Computed values

With r²SCAN, we obtain for a neutral Ge interstitial in Sn7Ge4Si [P3m1] (36-atom cell) a N(E) within ~0.4 eV of E_F of 0.201 states/eV per atom. Calculations on In at the Ga position in trigonal BGa2Mg3Ru3 [P31m] (1 in 6) with GGA-PBEsol yield a N(E) within ~0.4 eV of E_F of 0.562 states/eV per atom. With HISS, we obtain for Ti3Ni [Pm-3n] a N(E) within ~0.4 eV of E_F of 0.790 states/eV per atom. Calculations on a neutral Pt-on-Rh antisite defect (4-fold site) in tetragonal Ca2PtRh3Sn4 [P-4m2] (30-atom cell) with BEEF-vdW yield a N(E) within ~0.4 eV of E_F of 0.584 states/eV per atom. With LDA, we obtain for monoclinic CdCu2GeSeTe3 [Cm] a N(E) within ~0.4 eV of E_F of 0.141 states/eV per atom. With GGA-PBEsol, we obtain for a neutral P vacancy in tetragonal Ir5P2Y2 [P4/mmm] (36-atom cell) a N(E) within ~0.4 eV of E_F of 0.497 states/eV per atom. Calculations on neutral interstitial Sn in rhombohedral O2ScSn [R-3m] (28-atom cell) with r²SCAN+SOC yield a N(E) within ~0.4 eV of E_F of 0.113 states/eV per atom. With GGA-PBEsol, we obtain for In at the Al position in hexagonal AlCoPu [P-62m] (16.7% In) (remark: doubtful) a N(E) within ~0.4 eV of E_F of 2.147 states/eV per atom, a spin polarization ratio near the Fermi energy of 66.59 %, a M_tot per cell of 27.09 μ_B and a maximum local spin moment of 4.463 μ_B.